Calculated properties

## hexagonal HfMn$_6$Sn$_6$ [P6/mmm], +1.5% strain applied along the [0001] axis
PBEsol results
mean transverse strain ε$_{trans}$: -0.245 %

## Mg3Zn2O5 [R-3m], -3% uniaxial strain along [1-100]
PBEsol results
mean transverse strain ε$_{trans}$: 0.780 %